{"compound": "boron interstitial in amorphous W2N", "system": "geometry-optimized from the largest cavities, site average", "method": "PBEsol on r2SCAN geometries", "remark": "the same calculation in r2SCAN missed its lab check; a learned potential made the glass; the glass settled further at some sites; other atoms move most in some hops; some hops don't start from their lowest state; a lower path may be missing; single hops understate the barrier to diffusion", "lowest single-hop migration barrier [eV]": 1.07, "saddle-point energy of the lowest-barrier hop relative to bulk B [eV]": 1.19}
{"compound": "elementary step CH3NH2* + * → CH2NH2* + H* on Al3Ti(110) with Al termination", "method": "harmonic transition-state theory on optB88-vdW//rev-vdW-DF2", "remark": "the same calculation in rev-vdW-DF2 missed its lab check on barriers; a lower minimum than the products' lies just after the saddle", "log10 kb (s⁻¹ per site, unit coverages) at 300 °C": 1.7}